Within DD-RSH-CAM, interstitial W (W(i)) in fluorite calcium fluoride (remark: a lower state may be missing; the guest may have taken a host atom's site; spin-orbit coupling matters here, and is left out; less sure for a partly filled d or f shell; the carriers may be the host's own; a charge may not be stable; the host's gap may be too wide; this method missed its lab check) is found to have a (5+/4+) defect level above the top of the valence band of 4.00 eV and a (5+/4+) defect level below the bottom of the conduction band of 9.34 eV.
substitutional N at the O site in a-InGaZnO with In:Ga:Zn = 2:1:1 (at an O site with original Zn–O bonds of 1.99 and 2.02 Å and In–O bonds of 2.15 and 2.17 Å) was studied in HSE06 (remark: a learned potential made the glass; not checked against measurements, and a related check on crystals missed; one site in one model), where its (+/−) defect level above the top of the valence band equals 1.14 eV.
Interstitial Co (Co(i)) in tetragonal lead titanate (P4mm) was studied in DD-RSH-CAM (remark: a lower state may be missing; less sure for a partly filled d or f shell; this method missed its lab check), where its (3+/2+) defect level above the top of the valence band equals 0.58 eV, its (3+/2+) defect level below the bottom of the conduction band equals 3.30 eV, its (2+/+) defect level above the top of the valence band equals 2.79 eV and its (2+/+) defect level below the bottom of the conduction band equals 1.09 eV.
A P-for-O substitution (PO) in magnesium oxide (MgO) (net spin moment: 0 μB for charge +3, 1 μB for charge +2) was studied in DD-r²SCAN (remark: it has rearranged away from the named sites; one charge is never the lowest (negative U)), where its (3+/2+) defect level above the top of the valence band equals 3.59 eV and its (3+/2+) defect level below the bottom of the conduction band equals 5.03 eV.
Within dielectric-dependent range-separated hybrid r²SCAN, an adatom of Na on free-standing monolayer 2H-MoSe2 (remark: depends on the cell's size; such values missed their lab check) is found to have a (+/0) defect level above the top of the valence band of 1.75 eV, a (+/0) defect level below the bottom of the conduction band of 0.69 eV and a charge-state transition energy E(+1/0) on the absolute vacuum scale of -4.24 eV.
the platinum adatom defect on an unsupported buckled honeycomb arsenic monolayer was studied in dielectric-dependent range-separated hybrid r²SCAN (remark: depends on the cell's size; the same atoms are lower as another defect; such values missed their lab check), where its (+/0) defect level above the top of the valence band equals 0.21 eV, its (+/0) defect level below the bottom of the conduction band equals 2.87 eV and its charge-state transition energy E(+1/0) on the absolute vacuum scale equals -6.08 eV.
The vacancy–Cu complex (VO–CuZn) in zinc oxide (ZnO) (global-minimum configuration found for each charge state) was studied in HSEsol (remark: not checked against measurements), where its (2+/+) defect level above the top of the valence band equals 1.51 eV, its pressure dependence of the (+2/+1) level above E_V, d(E_T − E_V)/dP equals -14 meV/GPa and its pressure coefficient of the depth of the (+2/+1) charge transition level below the conduction band edge equals 29 meV/GPa.
Sc on Si's site in diamond cubic Si (Fd-3m) (net spin 0 μB at charge +1 and 1 μB at charge 0, in a metastable form at charge 0) was studied in r2SCAN (remark: it has rearranged away from the named sites; this method missed its lab check), where its (+/0) defect level above the top of the valence band equals 0.23 eV and its (+/0) defect level below the bottom of the conduction band equals 0.55 eV.